Simulation summary

formula & system & functional & remark & average polar shift of Mg in the a direction [Å] & average b-axis polar displacement of magnesium atoms [Å] & average polar displacement of Mg along c [Å] & ionic polarisation (point-charge model, formal valences) [μC cm⁻²] \\
\hline
rock-salt MgO with 3 Be for Mg in 16 formula units & lowest arrangement found, stress-free, space group Cm, pseudocubic axes a ≤ b ≤ c & DFT-PBEsol & not checked against measurements; includes local shifts around the defects & 0.024 & 0.058 & 0.058 & 31.6 \\
MgO in the rock-salt structure with Be occupying 2 of the 16 Mg sites in the cell & one quasi-random cell, (111) film clamped to the lattice of VN, space group P1, pseudocubic axes a ≤ b ≤ c & DFT-PBEsol & not checked against measurements; includes local shifts around the defects & 0.023 & 0.022 & 0.007 & 16.1 \\